DFT results

With DFT-r2SCAN, we obtain for In3AlP3Sb (space group R3m) an a of 4.205 angstrom and a unit-cell edge length c of 41.51 angstrom.

With DFT-PBEsol, we obtain for CuMnSb (space group I-4m2) an a of 4.238 angstrom and a unit-cell edge length c of 5.951 angstrom.

Calculations on Si4C3Ge (space group P63mc) with DFT-PBEsol yield an a of 6.561 angstrom and a unit-cell edge length c of 5.390 angstrom.

Calculations on Ir substituting for Pt in Pt2Si (space group I4/mmm) (1 in 16) with DFT-PBEsol yield an a of 4.013 angstrom, a unit-cell edge length c of 5.660 angstrom, an avg. dopant–NN distance (10 neighbors) of 2.676 angstrom and a change in cell volume per atom of -0.679 %.

With DFT-PBEsol, we obtain for AuCuSn8 (space group C222) an a of 6.435 angstrom, a cell length b of 11.61 angstrom, a unit-cell edge length c of 6.450 angstrom, a mass density of 8.342 g/cm3, an avg. NN distance r_NN of 2.773 angstrom and a minimum atomic pair distance r_min of 2.758 angstrom.

With DFT-PBE, we obtain for Ga2TiO5 (space group C2/c) an a of 10.12 angstrom, a cell length b of 5.029 angstrom and a unit-cell edge length c of 7.061 angstrom.

With DFT-PBE, we obtain for a magnesium dopant on a gold site in K3Au3Sb2 (space group R-3m) (substituted fraction x = 1/12) an a of 6.296 angstrom, a unit-cell edge length c of 22.01 angstrom, an avg. dopant–NN distance (2 neighbors) of 2.799 angstrom and a change in cell volume per atom of 0.134 %.

Calculations on a zinc dopant on a gallium site in α-GaN (doped with 5.56% zinc) with DFT-PBE yield an a of 3.219 angstrom, a unit-cell edge length c of 5.260 angstrom, an avg. dopant–NN distance (4 neighbors) of 2.033 angstrom and a change in cell volume per atom of 0.275 %.